Simulation summary

Calculations on Hf6RuS (P-1) with PBEsol yield a calculated energy band gap of 0.00 eV.
Calculations on the (100) surface of Cs2AuH5 (I4mm) (15.5 Å film) with HSEsol yield an E_vac − E_CBM of 1.39 eV.
With r2SCAN, we obtain for ordered Hf0.75Zr0.25O2 (Pm) an a of 5.550 Å, a unit-cell parameter b of 3.325 Å and a lattice constant c of 6.476 Å.
With r2SCAN, we obtain for MgAgF4(001) surface (P2_1/c) (10.8 Å film) an average nearest-neighbor distance of 1.970 Å, a separation of the film's two opposite outermost atomic planes of 9.885 Å and a shortest interatomic distance d_min of 1.899 Å.
Calculations on Ru3Rh (P-6m2) with HSE06 yield a bulk modulus B of 348 GPa.
Calculations on the (010) surface of SrTaF7 (P21/m) (3.6 Å film) with LDA yield a valence band maximum below the vacuum level of 8.85 eV.
With HSE06, we obtain for the (10-11) surface of Pd2NiSn4 (R-3m) (3.6 Å film) a work function φ of 4.30 eV.
With r2SCAN, we obtain for the (110) surface of Ag2Cu3Al8 (Cmmm) (20.5 Å film) an average nearest-neighbor distance of 2.509 Å, a separation of the film's two opposite outermost atomic planes of 18.82 Å and a shortest interatomic distance d_min of 2.433 Å.